According to PBE0-D3(BJ)//ωB97X-D3(BJ), the gas-phase dissociative electron attachment e⁻ + MnCp(CO)(CNMe) → Mn(CO)(CNMe) + Cp⁻ (CNMe: methyl isocyanide) (remark: not checked against measurements; a ground state's spin is unsure) has a minimum energy thermochemically required for the reaction at 0 K of 1.60 eV.

At the RPBE on r2SCAN+rVV10 geometries level, a shorted PbZr₀.₅Ti₀.₅O₃-based FeCAP (P4mm phase, (001) orientation) with Ni(001) electrodes (17 cation planes thick, ending in PbO, ordered alloy, fcc Ni strained to fit the film, single domain) (remark: not checked against measurements; an interface reacted) shows an E_z in the film (+z along the out-of-plane polarization) of -0.5 MV/cm.

At the TASK on r2SCAN geometries level, Zn₂SnO₄ (P₄₁₂₂), with 6.25% of Zn replaced by Mo (1.5 × 10^21 cm^-3) (periodic array of neutral dopants, site beside 6 O, at the undoped r2SCAN lattice, no spin-orbit coupling) (remark: not checked against measurements; one dopant per cell can't show mixed charge states) shows a number of delocalised electrons contributed per dopant of 1.

According to r2SCAN, grain-boundary Ar in fcc Cu (Σ17 symmetric tilt, (410) plane, [001] axis) (substituting on the most open Cu site, one solute atom per 0.79 nm²) (remark: this method missed its lab check) has a segregation energy relative to a substitutional site in bulk Cu (negative = favorable segregation) of -2.01 eV.

According to r2SCAN, a Zn atom (bonded to 4 O; 2.43 Å from the defect) at interstitial H (charge -1; as a hydroxyl; nearest metals Zn at 2.4 Å, In at 2.6 Å, In at 2.7 Å, In at 3.0 Å and In at 3.3 Å) in non-crystalline In–Ga–Zn oxide with [In]:[Ga]:[Zn] = 4:1:1 (remark: not checked against measurements; a learned potential made the glass; metals trap two of the electrons, and in HSE06 such forms are almost never as stable as charge +1; includes a lasting rearrangement of the glass; without the cell's charged background, about 0.2 eV higher per unit of positive charge; with the core hole its sign may differ) has a Zn 1s BE shift (initial state only) vs. mean Zn BE of the defect-free film of 0.56 eV and a Zn 1s binding energy shift in the initial-state approximation, relative to the same atom without the defect of 0.59 eV.

At the PBE0-D3(BJ) on r2SCAN+rVV10 geometries level, the reaction Ge-Ge + HF → Ge-F + H-Ge of one molecule with one Ge-Ge bond in a-GeSe (at one 2.59 Å bond picked for a low transition state, with the attacked Ge bonded to 2 Se and 1 Ge, and the leaving Ge to 3 Se and 1 Ge at angles of 107°, 116° and 122° to the bond) (remark: barely checked against measurements; a learned potential made the glass; probably about 0.2 eV too low, to judge by coupled cluster on molecules) shows a reaction barrier measured from the free molecule and the empty glass of 0.64 eV and an activation energy E_a from the lowest-energy pre-reaction state at the bond of 0.70 eV.

According to r2SCAN, a-HfO₂/a-Al₂O₃ interface with a nearby oxygen vacancy (1.9 Å into the amorphous Al2O3 from interface 1, at a site bonded to 3 Al) (remark: one site in one model; a metastable level in HSE06; not converged with the cell's size; a lower structure may be missing; the same calculation in HSE06 missed its lab check) has a +2/+1 trap level above the valence band edge of amorphous HfO₂ of 3.45 eV.

According to DD-PBE0 on HSE06 geometries, Zn incorporated on the Y sublattice (ZnY) in cubic Y₂O₃ (space group Ia3̄) (charge 0, spin 1/2, on the Y site with 6 O at a mean 2.28 Å, about C1 symmetry, nucleus: Zn with 4 O at 2.00 to 2.21 Å, part of the defect, 2.86 Å from the atom with the most spin) (remark: a lower, rearranged state exists; the isotropic part lacks core polarization) has an isotropic hyperfine coupling constant of ⁶⁷Zn of -11.2 MHz and a ⁶⁷Zn dipolar hyperfine coupling T (A∥ = a_iso + 2T) of 0.53 MHz.

According to r2SCAN+rVV10, a tantalum adatom on iridium (100) has a shortest distance to an Ir atom at the transition state of the lowest-barrier hop of 2.30 Å, a transition-state height above the clean surface's topmost atom, for the lowest-barrier hop of 1.82 Å, a Bader charge at the saddle point of the lowest-barrier hop of 1.16 e and an unsigned Hirshfeld spin moment of the adatom in the transition state for the easiest hop of 0.00 μB.

According to HSE06 ΔSCF on r2SCAN+rVV10 geometries, an O atom (bonded to C and Si; one of 2 alike) of intact adsorbed Si(OEt)4 on fluorinated monoclinic HfO2(-111), with 18.3 F per nm² (coverage 0.76 per nm²) (remark: its lab check passed, but had no case like this; the surface is metastable, as it has a lower form; a bond of the surface opens) has a BE(O 1s) relative to E_vac of the surface prior to adsorption (single-line experimental calibration) of 539.21 eV and an O 1s relative binding energy (substrate line set to zero) of 1.27 eV.

At the r2SCAN+rVV10 level, the reaction Si-O + CH3OH → Si-OCH3 + H-O of one molecule with one Si-O bond in H-free amorphous silicon oxycarbide with 9 at.% C (Si₄₂C₁₀O₆₄ model) (at one 1.67 Å bond picked for a low transition state, with the attacked Si bonded to 4 O, and the leaving O to 2 Si at an angle of 158° to the bond) (remark: the glass is a bond-switching model; other bonds change too) shows a ΔE_ZPE (free gas + empty glass → pre-reactive complex) of 0.08 eV.

According to r2SCAN+rVV10, rearranged bare monoclinic ZrO₂(001) after replacement of 11.2 O/nm² with 2 F each (1.07 nm² cell) (remark: a rebuilt layer, which a real surface needn't reach) has a change in vacuum level on surface modification, aligned to the potential in the slab interior of -0.25 eV.

According to HSE06 on r2SCAN+rVV10 geometries, HfO₂ (polar orthorhombic, No. 29) doped with Sc and P on 6.25% and 6.25% of the cation sites respectively (stress-free, one quasi-random Hf28Sc2P2O64 cell, uniform polarization reversal through the tetragonal structure) (remark: the tetragonal structure is distorted) has a calculated bandgap (at the transition state) of 5.65 eV.

At the HSE06 level, the Mg-vacancy pair (MgIn–VIn) in bixbyite In₂O₃ (on the In site with 6 O neighbours at a mean 2.18 Å and the In site with 6 O neighbours at a mean 2.19 Å, net spin 3 μB at charge +1 and 2 μB at charge 0) (remark: the same atoms are lower as another defect) shows an ε(1+/0) − E_v of 0.74 eV and an E_c − ε(1+/0) of 1.87 eV.

According to r2SCAN, anatase TiO₂ (I41/amd) doped with Sn on 6.25% of the Ti sites (1.8×10²¹ cm⁻³) (periodic array of neutral dopants, at the undoped r2SCAN lattice, no spin-orbit coupling) (remark: not checked against measurements) has an impurity scattering potential for electrons (rms matrix element times cell volume) at q = 0.66 Å⁻¹ and 0.12 eV from the conduction band edge of 55 eV Å³.

According to ωB97M-V/SMD//B3LYP-D4, the fifth transition state in the aqueous cleavage of the Si-N bond of Si(NH2)2(OH)-NHSiH3 (a cluster model of silicon nitride) by H3PO4 (3 further explicit waters, etchant at 1 mol/L, associative path; at this point: Si-N breaks) has a Wiberg bond index of the Si–N bond to the leaving group of 0.05, an IAO-derived charge of the silicon center of 1.83 e and a q_IAO(leaving N) of -1.03 e.

According to r2SCAN ΔSCF on r2SCAN+rVV10 geometries, a C atom (in a molecule with no bond to the surface; bonded to 2 H and 2 C; one of 2 alike) of intact adsorbed Ru(EtCp)2 on hydroxylated α-Al2O3(0001), with 15.3 bridging OH per nm² (coverage 0.73 per nm²) (remark: its lab check passed, but had no case like this) has a BE(C 1s) relative to E_vac of the surface prior to adsorption (single-line experimental calibration) of 289.69 eV.

At the r2SCAN+rVV10 level, a shorted BaTiO₃-based FeCAP (P4mm phase, (001) orientation) with Pt(001) electrodes (17 cation planes thick, ending in TiO2, fcc Pt strained to fit the film, abrupt single-domain model, with Sn in place of all the outermost cations at its top interface, polarized toward the top interface, planes counted from the interface that the polarization points away from) (remark: not checked against measurements) shows an out-of-plane polar cation–anion displacement δ_z in cation plane 1 of 0.08 Å, an out-of-plane polar cation–anion displacement δ_z in cation plane 2 of 0.18 Å, an out-of-plane polar cation–anion displacement δ_z in cation plane 3 of 0.18 Å, an out-of-plane polar cation–anion displacement δ_z in cation plane 4 of 0.18 Å, an out-of-plane polar cation–anion displacement δ_z in cation plane 5 of 0.18 Å and an out-of-plane polar cation–anion displacement δ_z in cation plane 6 of 0.18 Å.

At the HSE06-D3(BJ)//r2SCAN+rVV10 level, the reaction Cd(CO)* + 2 F* → Cd vacancy + CdF2(CO)(g) at a top Cd atom (originally bonded to 7 F) on (111) CdF₂ (1.50 nm² cell) (remark: not checked against measurements) shows a desorption energy (E_des) of the etch product of 4.37 eV.

According to PBE0-D3(BJ)//ωB97X-D3(BJ), the gas-phase reaction between V(N(CH₃)₂)4 and Si₂H₆ that forms VH(N(CH₃)₂)3 and CH₃N(CH₃)SiH₂SiH₃ (remark: not checked against measurements; the saddle lies below the separated products) has a doublet TS enthalpy relative to isolated reactants (T = 298 K) of 38.3 kJ/mol.

At the BEEF-vdW on rescaled rev-vdW-DF2 geometries level, Sn_Ti in C49-TiSi₂(021) (Si termination, site depth 1.3 Å) (axes a < c < b, Sn relaxes off the site) (remark: the same calculation in rev-vdW-DF2 missed its lab check on pure metals; the real surface would probably be partly covered by its own adatoms) shows an energy change on replacing one titanium atom with tin (source: solid α-tin, sink: solid titanium) of 2.30 eV.

At the r2SCAN ΔSCF on r2SCAN+rVV10 geometries level, a C atom (bonded to 3 C) of intact adsorbed Ru(EtCp)2 on clean, distorted cubic TaN(100) surface (coverage 0.65 per nm²) (remark: not checked against measurements; the thin slab distorts; the surface is metastable, as it has a lower form; a lower magnetic state wasn't used; partly dissociated, with a bond stretched by over 18%; the slab is probably too thin, so it may be 0.4 eV off; a bond of the surface opens) shows a core-level C 1s binding-energy shift (relative to C bonded to 3 C and Ru in gaseous Ru(EtCp)2, after adding the adsorbate-free surface's work function) of -2.48 eV, an initial-state part of the C 1s shift (relative to C bonded to 3 C and Ru in gaseous Ru(EtCp)2, after adding the adsorbate-free surface's work function) of 0.20 eV and a final-state (screening) part of the C 1s shift (relative to C bonded to 3 C and Ru in gaseous Ru(EtCp)2, after adding the adsorbate-free surface's work function) of -2.68 eV.

According to r2SCAN+rVV10, single Pb atom on suspended single-layer GaSe with one V_Se in the top face (at the transition state for passing through) has an energy cost of deforming the sheet of 4.28 eV.

According to DD-r2SCAN, the C-C pair (Cᵢ–Cᵢ) in 4H-SiC (in its lowest form at each charge) (remark: not checked against measurements) has a V_rel (q = +1, E_F = VBM) of 20.2 Å3, a relaxation volume at charge +1, Fermi level at the bottom of the conduction band of 20.7 Å3, a linear strain dependence of the formation energy under in-plane biaxial tension on (001), defect charge +1, Fermi level pinned at the valence band edge of -791 meV/%, a dE_f/dε for uniaxial stress ∥ [100] (ε > 0 in tension, q = +1, E_F = E_VBM, min. over orientations) of -441 meV/% and an upper limit over orientations of the formation energy vs. tensile strain slope, uniaxial stress along [100], charge +1, Fermi energy at the valence band edge of -63 meV/%.

According to LAK ΔSCF on r2SCAN geometries, an Al atom (bonded to 5 O at 1.75 to 1.99 Å; bonded to the added O; 3.8 Å into the amorphous Al2O3 from the electrode's outer plane) at interstitial O (2.0 Å into the amorphous Al2O3 from the electrode's outer plane) in a stack of amorphous Al2O3 between TaN(001) electrodes with 4.8 more O per nm² (remark: atoms' shifts narrowly missed their lab check; one small model of the interface; the stack has a lower, rebuilt form; includes a wider rearrangement of the stack; atoms move off their sites; the oxide's binding energies are probably too high) has an Al 2p BE (vs. E_F, calibrated to one measured line) of 74.72 eV.

According to r2SCAN+rVV10, the isolated Au adatom on Ti(0001) at an A step (square microfacet) has a step-foot site energy referenced to the terrace of -0.630 eV.

According to r2SCAN, cation-deficient wurtzite Al₀.₇₅Sc₀.₂₅N with 2.08% of cation sites vacant to compensate O on 6.25% of anion sites ((0001) film at -2% biaxial strain, one quasi-random Al35Sc12N45O3 cell, uniform polarization reversal through the layered hexagonal structure) (remark: the same calculation in r2SCAN+rVV10 missed its lab check; real films switch at far lower fields) has a homogeneous-switching coercive field from the path's steepest slope, forward of 35.8 MV/cm and an intrinsic coercive field from max. dE/dP along the path, backward switching of 35.5 MV/cm.

According to LAK on r2SCAN geometries, an O atom (bonded to 4 In at 2.15 to 2.26 Å) in non-crystalline In–Ga–Zn oxide with [In]:[Ga]:[Zn] = 10:1:1 (defect-free, quenched sample 5) (remark: such values missed their lab check; a learned potential made the glass) has a NQCC C_Q for ¹⁷O of -1.33 MHz.

At the DD-PBE0 on HSE06 geometries level, the Al-vacancy pair (AlGe–VO) in argutite (GeO₂) (charge 0, spin 1/2, about C2v symmetry, nucleus: Ge with 6 O at 1.86 to 1.93 Å, 3.41 Å from the atom with the most spin) (remark: this charge is never the stable one; the isotropic part lacks core polarization) shows an isotropic ⁷³Ge hyperfine constant of -36.7 MHz and a ⁷³Ge anisotropic hf coupling A_aniso (A∥ = A_iso + 2A_aniso) of -1.52 MHz.

According to r2SCAN-D4/SMD//B3LYP-D4, the scission of the Si-N bond of Si(OH)₂F-NHSiH₃ (a Si3N4 model cluster) by H₂F₃⁻ in aqueous solution (3 further explicit waters, etchant at 1 mol/L, associative path) (remark: this method missed its lab check; ωB97M-V's Si-N barriers are far below those from measured etch rates) has a Gibbs energy of activation at 25 °C taken as the largest increase from the reactants or any preceding minimum of 43.1 kJ/mol and a base-10 logarithm of the per-bond Eyring rate in s⁻¹ at 25 °C and an etchant concentration of 1 mol L⁻¹ of 5.2.

According to r2SCAN, Cu incorporated on the Bi sublattice (CuBi) in ferroelectric Ta₂Bi₂SrO₉ (remark: the spin is unsure) has a number of unpaired electrons in the +3 charge state of 1, a number of unpaired electrons in the 0 charge state of 0.0, a number of unpaired electrons in the -1 charge state of 1, a number of unpaired electrons in the -2 charge state of 0.0, a m_loc(Cu), q = +3, PAW-sphere projection of 0.00 μB and a m_loc(Cu), q = -1, PAW-sphere projection of 0.63 μB.

According to HSE06 on r2SCAN geometries, a Zn atom (bonded to 3 O and 1 H; to 4 O without the defect; 1.78 Å from the defect) at an O vacancy holding one H (charge +1; as H on metal; the missing O was bonded to 4 Zn; nearest metals Zn at 1.9 Å, Zn at 2.0 Å, Zn at 2.1 Å, Zn at 2.7 Å and Zn at 3.4 Å) in amorphous ternary oxide containing indium and zinc in a mole ratio of 1 to 3 (remark: such values missed their lab check; a learned potential made the glass) has a zinc-67 quadrupolar coupling C_Q of -16.0 MHz.